Crystal & Space group & Method & Polycrystalline longitudinal elastic wave velocity v_l [km s⁻¹] & Aggregate shear-wave velocity V_S [km s⁻¹] & Debye temperature from elastic constants [K] \\
\hline
intermetallic NbNiPt & C2/c & PBEsol & 5.204 & 2.595 & 358.2 \\
Sn5PbTe6 (tin lead telluride) & P-31m & PBEsol & 3.155 & 1.679 & 176.0 \\